DFT results

According to r2SCAN+rVV10, Pb3Zr2TiO9 in Amm2 has a mh* (harmonic average over directions) of 0.557 m₀.
According to LDA, Sc2Ge2Te5 in P-3m1 (-1% biaxial strain in the (0001) plane) has a mh* (harmonic average over directions) of 0.864 m₀, a strain energy of 1.656 meV/atom and an average in-plane stress (tensile positive) of -0.992 GPa.
At the r²SCAN level, an ultrathin sheet of SnGeSb4Te8 shows a mh* (harmonic average over directions) of 0.307 m₀.
According to PBEsol, m-HfO2 (remark: doubtful) has a mh* (harmonic average over directions) of 2.604 m₀.